Computed values

When RbLiMgS2 (I-4m2, #119) is calculated with r²SCAN, the G is 16.6 GPa, the modulus of elasticity is 41.7 GPa, the lateral contraction ratio ν is 0.25, the density is 2.57 g/cm³, the K is 27.9 GPa and the universal elastic anisotropy (A_U) is 1.4. We ran r²SCAN on Pd12ZnSb3 (P4/mmm) and found that its G is 52.7 GPa, its modulus of elasticity is 142 GPa, its lateral contraction ratio ν is 0.35, its density is 11.2 g/cm³, its K is 161 GPa and its universal elastic anisotropy (A_U) is 0.24. We ran r2SCAN+U on V6O7F5 (P1, #1) and found that its G is 80.2 GPa, its modulus of elasticity is 209 GPa, its lateral contraction ratio ν is 0.30, its density is 4.40 g/cm³, its K is 176 GPa and its universal elastic anisotropy (A_U) is 1.2. When Ba2Rh2Cu (Immm, #71) is calculated with r²SCAN, the G is 14.9 GPa, the modulus of elasticity is 40.7 GPa, the lateral contraction ratio ν is 0.37, the density is 7.58 g/cm³, the K is 51.2 GPa and the universal elastic anisotropy (A_U) is 2.0. When CaYAu2In4 (Amm2, #38) is calculated with r²SCAN, the G is 39.2 GPa, the modulus of elasticity is 100 GPa, the lateral contraction ratio ν is 0.28, the density is 8.81 g/cm³, the K is 74.8 GPa and the universal elastic anisotropy (A_U) is 0.74. When C40 HfSn2 is calculated with r²SCAN, the G is 61.4 GPa, the modulus of elasticity is 153 GPa, the lateral contraction ratio ν is 0.25, the density is 10.3 g/cm³, the K is 101 GPa and the universal elastic anisotropy (A_U) is 0.55. When NbIr4Al5 (P4/mmm) is calculated with r²SCAN, the G is 125 GPa, the modulus of elasticity is 315 GPa, the lateral contraction ratio ν is 0.26, the density is 11.8 g/cm³, the K is 220 GPa and the universal elastic anisotropy (A_U) is 0.16. We ran r²SCAN on Ta4Mo3Fe (Pmmm, #47) and found that its G is 96.2 GPa, its modulus of elasticity is 253 GPa, its lateral contraction ratio ν is 0.31, its density is 13.7 g/cm³, its K is 227 GPa and its universal elastic anisotropy (A_U) is 0.29. When Co3CuSb12 (R-3) is calculated with r²SCAN, the G is 50.2 GPa, the modulus of elasticity is 125 GPa, the lateral contraction ratio ν is 0.25, the density is 7.38 g/cm³, the K is 83.2 GPa and the universal elastic anisotropy (A_U) is 0.15. When ThRu3B2 (P6/mmm, #191) is calculated with r²SCAN, the G is 110 GPa, the modulus of elasticity is 286 GPa, the lateral contraction ratio ν is 0.30, the density is 11.4 g/cm³, the K is 242 GPa and the universal elastic anisotropy (A_U) is 0.20. When Ti2Mn2RhIrGe2 (P-4m2, #115) is calculated with r²SCAN, the G is 117 GPa, the modulus of elasticity is 301 GPa, the lateral contraction ratio ν is 0.28, the density is 10.2 g/cm³, the K is 231 GPa and the universal elastic anisotropy (A_U) is 0.00. We ran r²SCAN on SmCo3B2 (P6/mmm, #191) and found that its G is 132 GPa, its modulus of elasticity is 325 GPa, its lateral contraction ratio ν is 0.23, its density is 8.78 g/cm³, its K is 200 GPa and its universal elastic anisotropy (A_U) is 0.07.